According to DFT-PBEsol, ordered Mg0.5Zn0.5O (space group R-3m, no. 166) (+1% uniaxial strain along [11-20], other dimensions held) has a static dielectric constant of 17.
At the DFT-PBEsol level, NaIO2F2 (space group Cmcm, no. 63) (+2.4% biaxial strain in the (010) plane) shows a static dielectric constant of 9.